We ran Boltzmann equation in r2SCAN on MnBa2Te3 in Pnma, orthorhombic and found that its relative coherence contribution to the lattice thermal conductivity at 300 K (BTE, r2SCAN) is 11.32 % and its mode-averaged phonon linewidth normalized by frequency at 300 K with the r2SCAN meta-GGA is 1.5 %.
When AlSe in P6_3/mmc, hexagonal is calculated with Boltzmann equation in r2SCAN+rVV10, the relative coherence contribution to the lattice thermal conductivity at 300 K (BTE, r2SCAN) is 0.00 %, the highest-to-lowest directional ratio of lattice thermal conductivity κl at 300 K obtained by solving the BTE with r2SCAN force constants is 17.69, the minimum over directions of the lattice thermal conductivity κl at 300 K from r2SCAN Boltzmann transport is 1.99 W/m-K, the average phonon linewidth-to-frequency ratio at 300 K from the Boltzmann transport equation with r2SCAN is 0.60 % and the average lattice thermal conductivity at 300 K from the Boltzmann transport equation with r2SCAN is 24.12 W/m-K.